DFT results

[DFT (r2SCAN)] an N vacancy near the interface of SiO2 on Si3N4, 6.2 Å into the amorphous Si3N4 from interface 2, at a site bonded to 3 Si (remark: one site in one model; one charge is only metastable; the glass itself may hold the carrier; not converged with the cell's size; the same calculation in HSE06 missed its lab check): -3/-4 trap level above the valence band edge of amorphous Si₃N₄ = 3.70 eV